When gaseous SiMe(NMe2)2 (name: bis(dimethylamido)(methyl)silicon) is calculated with ωB97X-D3(BJ), the r(Si-C) (center to ligand) is 1.888 Å, the r(Si-N) (center to ligand) is 1.731 Å, the C-Si-N bond angle (min.) is 108 deg, the maximum C-Si-N angle is 114 deg and the nitrogen–silicon–nitrogen angle is 107 deg.
When an isolated pair of neutral As and Mo atoms (lowest electronic state found, relative to the separate atoms) is calculated with scalar-relativistic Hartree-Fock (remark: not checked against measurements), the energy relative to the separated atoms at R = 0.3 Å is 8755.6 eV, the energy relative to the separated atoms at R = 0.35 Å is 5877.5 eV, the energy relative to the separated atoms at R = 0.4 Å is 4074.4 eV, the energy relative to the separated atoms at R = 0.45 Å is 2944.1 eV, the energy relative to the separated atoms at R = 0.5 Å is 2161.2 eV and the energy relative to the separated atoms at R = 0.6 Å is 1138.8 eV.
When the antiphase boundary on (110) in AlAs (F-43m) (after sliding sideways from the ideal structure, repeated every 30 Å) is calculated with r2SCAN meta-GGA (remark: not checked against measurements), the calculated bandgap narrowing is 0.582 eV, the valence band edge shift with respect to the perfect crystal is 0.495 eV and the conduction band offset relative to the perfect crystal (positive upward) is -0.087 eV.
We ran ωB97M-V/SMD//B3LYP-D4 on the aqueous oxidation of the Si-Si bond of SiH(OSiH3)2-SiH3 (a cluster model of silicon's native oxide) by HO2⁻ (with 3 extra water molecules treated explicitly, 1 mol L⁻¹ etchant, oxidation via a multistep mechanism) (remark: this method missed its lab check; no saddle was found, so a constrained structure stands in for it) and found that its ΔE_elec of TS1 (Si-O formation) vs. separated reactants is -37.5 kJ mol⁻¹.
When polar orthorhombic (Pca21) ZrO2 with Ce on 25% of the cation sites (stress-free, one quasi-random Zr24Ce8O64 cell, single domain, axis 1 the long one and 3 along the polarization as counted from fluorite) is calculated with r2SCAN meta-GGA (remark: not checked against measurements; the polar phase is strongly distorted), the stress-form piezoelectric constant (e31) is -0.49 C m⁻², the stress-form piezoelectric constant (e32) is -1.05 C m⁻², the stress-form piezoelectric constant (e15) is -0.05 C m⁻² and the stress-form piezoelectric constant (e24) is 0.83 C m⁻².
When polar orthorhombic (Pca21) HfO2 with Nd on 6.25% of the cation sites and compensating vacancies on 1.56% of the O sites ((111) film at +2% biaxial strain, one quasi-random Hf30Nd2O63 cell) is calculated with DFT (PBEsol) (remark: not checked against measurements), the mean static dielectric constant at fixed strain is 26.5, the out-of-plane static dielectric constant at fixed strain is 24.6, the tr(ε∞)/3 is 5.08, the εa at fixed strain (static, long axis) is 22.0, the κ along b (static, fixed strain) is 28.1 and the static k value along the polar c axis at fixed strain is 29.5.
We ran HISS on Coᵢ in gallium nitride (GaN) (overall spin moment 3 μB when the defect charge is +2, 2 μB when it is +1) (remark: such values missed their lab check) and found that its luminescence band width at 0 K for capture of an electron by the defect with charge +2 is 0.45 eV and its PL band width W(0 K) for hole capture by the +1 state is 0.45 eV.
When germanium-doped Hf₀.₂₅Zr₀.₇₅O₂ in the polar Pca2_1 phase, Ge on 6.25% of cation sites (no applied stress, one SQS realization with cell contents Zr₂₃Hf₇Ge₂O₆₄) is calculated with r²SCAN+rVV10 (remark: not checked against measurements), the isotropic aggregate bulk modulus, (KV + KR)/2 is 195 GPa and the shear modulus G (VRH) is 96 GPa.
When the gas-phase atomization of NiF to Ni + F is calculated with ωB97M-V//ωB97X-D3(BJ) (remark: not checked against measurements), the BDE(0 K) is 4.49 eV.
We ran r²SCAN+rVV10 on the etch step (*O)SiF3 + HF(g) + H2O(g) → *OH + H2O(g) + SiF4(g) (HF breaking the last Si-O back bond, with H2O as the proton's relay; once the site has reacted with 2 HF) on SiO₂(101) (α-cristobalite, 4.9 F/nm²) (1.63 nm² slab model) (remark: this method missed its lab check on barriers; a higher saddle may lie on the way; the saddle covers only a later part of the step) and found that its activation energy Ea with respect to the adsorbed reactant state is 0.69 eV, its transition-state energy minus the sum of the isolated reactant energies is -0.55 eV and its maximum energy increase from any state to any later state along the reaction path, counting desorption is 1.11 eV.
We ran HSE06 hybrid DFT on Cr_Zr in ordered Hf₀.₅Zr₀.₅O₂ (P-1, no. 2) (ordered alloy) and found that its r_min(Cr–O), charge state q = +2 is 1.62 Å, its magnitude of the Cr displacement from its lattice site for defect charge +2 is 0.25 Å, its r_min(Cr–O), charge state q = +1 is 1.62 Å, its magnitude of the Cr displacement from its lattice site for defect charge +1 is 0.28 Å, its r_min(Cr–O), charge state q = 0 is 1.80 Å and its magnitude of the Cr displacement from its lattice site for defect charge 0 is 0.28 Å.
When cerium-doped ZrO₂ in the polar Pca2_1 phase, Ce on 6.25% of cation sites (0% biaxially strained (111) film, disorder represented by a single Zr₃₀Ce₂O₆₄ SQS, concerted polarization flip via Pbcm as the oxygens pass between cations from one side of their plane to the other) is calculated with DFT (PBEsol) (remark: the same calculation in r2SCAN+rVV10 missed its lab check; real films switch at far lower fields), the intrinsic coercive field from max. dE/dP along the path, forward switching is 14.1 MV/cm and the backward-switching intrinsic Ec, from the steepest gradient of the energy–polarization path is 14.1 MV/cm.
When the reaction NH* → H* + N* on Rh(111) precovered with 4.0 C per nm² (1.01 nm² cell) is calculated with rev-vdW-DF2, the d(N–H) at the transition state for the bond being cleaved is 1.51 Å, the ν_imag of the transition state (magnitude, slab frozen) is 1068 cm⁻¹, the Bader charge on the adsorbate in the transition state (net) is -0.51 e and the zero-point energy correction to the forward activation energy is -0.16 eV.
We ran r2SCAN meta-GGA on Oᵢ in gallium arsenide (GaAs) (charge 0, C1 symmetry, atom: the defect's O, with 1 As and 1 Ga as neighbours) and found that its angle at the oxygen atom between its bonds to As and Ga is 135 deg.
We ran LAK on r²SCAN geometries on a Ga atom (bonded to 4 O; 3.99 Å from the defect) at an O vacancy (charge 0; the missing O was bonded to 2 Ga and 1 Zn; nearest metals Zn at 1.4 Å, Ga at 1.7 Å, Ga at 2.8 Å, Ga at 3.6 Å and In at 3.7 Å) in amorphous InGaZnO4 of low density (5.24 g/cm³) (remark: such values missed their lab check; a learned potential made the glass) and found that its ⁷¹Ga quadrupole coupling C_Q (eQV_zz/h) is -12.1 MHz.
When the gas-phase dissociation ZnMe(OiPr) → Zn(OiPr) + CH3 is calculated with PBE0-D3(BJ)//ωB97X-D3(BJ) (remark: not checked against measurements), the BDE(0 K) is 3.11 eV.
When an O atom (neighbours Ga at 1.91 Å (which has 4 O), Zn at 2.00 Å (3 O), In at 2.13 Å (5 O); 2.35 Å from the defect) at an O vacancy holding one H (charge -1; as H on metal; the missing O was bonded to 1 In, 1 Ga and 2 Zn; nearest metals Zn at 1.6 Å, In at 2.0 Å, In at 2.2 Å, Zn at 2.3 Å and Ga at 3.0 Å) in amorphous In-Ga-Zn oxide (In:Ga:Zn = 4:2:3) is calculated with HSE06 on r²SCAN geometries (remark: such values missed their lab check; a learned potential made the glass; it may ionize in a larger cell; metals trap two of the electrons, and in HSE06 such forms are almost never as stable as charge +1), the ¹⁷O quadrupole coupling constant (C_Q) is 5.15 MHz and the EFG asymmetry parameter η is 0.68.
When the F_O defect in a-In-Ga-Zn-O with a cation ratio of In:Ga:Zn = 2:1:3 (at an O site originally bonded to In at 2.05 Å, Zn at 2.16 Å, In at 2.28 Å, In at 2.29 Å, Fermi level at the conduction band minimum, against ½F2 and ½O2) is calculated with HSE06 (relaxed in HSE06) (remark: a learned potential made the glass; not checked against measurements; one site in one model; the ion has left its site, so it's more like an interstitial near a neutral vacancy), the ΔEf (charge -1) is 1.20 eV.
When an ordered monolayer of the carboxylic acid C11H5F17O2 (R-COOH → RCOO* + ½ H2, R = 1H,1H,2H,2H-perfluorodecyl) on bare (100)-oriented copper surface (2.25 × 10¹⁴ molecules/cm², 1 per cell) is calculated with optB88-vdW on rev-vdW-DF2 geometries (remark: this kind of calculation missed its lab check; such changes were mostly too negative; noisy by about 0.05 eV), the Φ_coated − Φ_uncoated is 0.16 eV.
We ran ωB97X-D3(BJ) on the product complex of the gas-phase ligand exchange MoOCl4 + AlH(CH3)2 → MoH(O)Cl3 + Al(CH3)2Cl (singlet) and found that its ΔS with respect to the free reactants at 298 K and 1 bar is -166.5 J/(mol K), its length of the extra chlorine-aluminum bond connecting the two reaction partners is 2.34 Å, its Cl-Al MBO (additional reactant–reactant bond) is 0.51 and its Hirshfeld charge of the first reactant fragment is 0.01 e.
We ran transition-state theory on RPBE//r²SCAN+rVV10 on the reaction SiCl2(g) + Cl* → SiCl3* (insertion in a surface bond) at a surface Si atom on Cl/Si(001)-(2×1) with ε∥ = −1.5% (lateral cell area of 2.29 nm²) (remark: not checked against measurements) and found that its log10 of the number of barrier crossings per second per free site from the gas at 1 Torr, 400 °C is -7.5, its log10 of the number of barrier crossings per second per free site from the gas at 1 Torr, 600 °C is -5.5, its log10 of the number of barrier crossings per second per free site from the gas at 1 Torr, 800 °C is -4.2 and its log10 of the number of barrier crossings per second per free site from the gas at 1 Torr, 1000 °C is -3.2.
We ran r²SCAN+rVV10 on polar orthorhombic ZrO₂ (space group Pca2_1) with 6.25% of the cations replaced by Ga and 6.25% by Ta (fully relaxed (zero stress), one Zr₂₈Ga₂Ta₂O₆₄ SQS realization, single ferroelectric domain, Voigt axes 1 ∥ long lattice vector and 3 ∥ P counted from fluorite) (remark: not checked against measurements) and found that its stress-form piezoelectric constant (e33) is -1.88 C m⁻², its stress-form piezoelectric constant (e31) is -2.45 C m⁻², its stress-form piezoelectric constant (e32) is -2.22 C m⁻², its stress-form piezoelectric constant (e15) is -0.36 C m⁻² and its stress-form piezoelectric constant (e24) is 0.86 C m⁻².
We ran ωB97X-D3(BJ) on gaseous Zn(acac)2⁺ (doublet, cation of: bis(acetylacetonato)zinc) and found that its length of the shortest bond between central Zn and ligand O is 1.891 Å, its longest Zn–O distance from the central atom to a ligand is 2.036 Å, its min ∠O-Zn-O is 88 deg and its max. bond angle O-Zn-O is 117 deg.
We ran RPBE on ScNi (Pm-3m) (remark: not checked against measurements) and found that its areal ballistic conductance for transport normal to the (001) plane is 0.896 ×10¹⁵ S/m², its areal ballistic conductance for transport normal to the (110) plane is 1.01 ×10¹⁵ S/m², its areal ballistic conductance for transport normal to the (111) plane is 1.06 ×10¹⁵ S/m² and its orientation-averaged ballistic conductance per unit area is 1.01 ×10¹⁵ S/m².
We ran DD-PBE0 on r²SCAN geometries on an extra K atom in amorphous WO3 (charge +1, mean over cells) (remark: not checked against measurements; a learned potential made the glass) and found that its overall barrier to travel 10 Å from the most stable position is 0.69 eV.
When an O atom (neighbours Ga at 1.90 Å (which has 4 O), Ga at 2.01 Å (5 O), Ga at 2.08 Å (6 O), In at 2.25 Å (6 O); 3.87 Å from the defect) at interstitial H (charge -1; as H on metal; nearest metals In at 1.9 Å, In at 2.3 Å, In at 2.7 Å, In at 3.2 Å and Ga at 3.4 Å) in amorphous indium-gallium oxide (1:1 In:Ga) is calculated with HSE06 ΔSCF on r²SCAN geometries (remark: not checked against measurements; a learned potential made the glass; usually not the lowest form at this charge; without the cell's charged background, about 0.2 eV higher per unit of positive charge), the O 1s chemical shift in binding energy, referenced to the average of all O sites in the defect-free film is 0.19 eV.
When an In atom (bonded to 6 O at 2.12 to 2.22 Å) in amorphous In-Ga-Zn oxide (In:Ga:Zn = 2:3:1) (defect-free, quenched sample 2) is calculated with LAK on r²SCAN geometries (remark: such values missed their lab check, which had only other elements; a learned potential made the glass), the C_Q (e²qQ/h) of ¹¹⁵In is 119 MHz.
We ran rev-vdW-DF2//r²SCAN+rVV10 on the reaction HfI* + 3 F* → Hf vacancy + HfF3I(g) at a top Hf atom (originally bonded to 5 F and 1 O) on amorphous HfO₂ with 6.7 F/nm² (A = 1.19 nm² per surface cell) (remark: not checked against measurements; one patch of a glass that a learned potential made; the surface is metastable, as it has a lower form) and found that its etch product desorption energy is 3.44 eV.
When the reaction Si-H + HF → Si-F + H2 of one molecule with one Si-H bond in silicon-rich hydrogenated amorphous silicon nitride (SiN:H) with 13% H (modelled as Si52N56H16) (at one 1.47 Å bond picked as typical, with the attacked Si bonded to 1 H and 3 N, and the leaving H to 1 Si) is calculated with r²SCAN on r²SCAN+rVV10 geometries (remark: barely checked against measurements; the glass is a bond-switching model; probably about 0.2 eV too low, to judge by coupled cluster on molecules), the ETS (vs. free gas + empty glass) is 1.24 eV and the Ea (from the molecule's lowest state next to the bond) is 0.90 eV.
We ran PBE0-D3(BJ)/SMD//B3LYP-D4 on the aqueous cleavage of the Si-O bond of SiF3-OSi(CH3)3 (a cluster model of a silylated oxide or low-k film) by H3PO4 (explicit solvation by 3 further H2O, 1 mol dm⁻³ etchant, by an associative mechanism) (remark: this method missed its lab check; the change with temperature is unreliable) and found that its log10 of the Eyring rate constant per bond (s⁻¹) at 80 °C and 1 M etchant is 2.8 and its log10 of the Eyring rate constant per bond (s⁻¹) at 160 °C and 1 M etchant is 2.5.
When the reaction [CH3O3S]* + MoCl5 → Cl* + [CH3O3S]MoCl4* at a full inhibitor layer of methanesulfonic acid (bound by MeSO3H → CH3SO3* + ½ H2; 6.1 per nm²) on W (110), bare (slab cell with a surface area of 1.48 nm²) is calculated with rev-vdW-DF2//r²SCAN+rVV10 (remark: not checked against measurements; from a constrained structure, not a true saddle; the adsorbed precursor is ionized, so this holds only at about one per cell), the reaction barrier from the adsorbed state is 4.62 eV.
When the gas-phase reaction GeMe3(NiPr2) → GeMe3(NHiPr) + propene is calculated with transition-state theory on CCSD(T)//PBE0-D3(BJ) (remark: not checked against measurements), the log10 of the high-pressure-limit rate constant in s⁻¹ at 200 °C is -16.2, the log10 of the high-pressure-limit rate constant in s⁻¹ at 300 °C is -11.1 and the log10 of the high-pressure-limit rate constant in s⁻¹ at 400 °C is -7.4.